Simulation summary

Ca2Mn2O5 [Pbam] was studied in r²SCAN+U, where its average partial charge on calcium by Bader partitioning equals 1.60 e, its average partial charge on manganese by Bader partitioning equals 1.74 e and its average partial charge on oxygen by Bader partitioning equals -1.33 e.

W2NiIr [Pmmm] was studied in r²SCAN, where its ρ × λ (worst axis) equals 12.0 ×10⁻¹⁶ Ω m².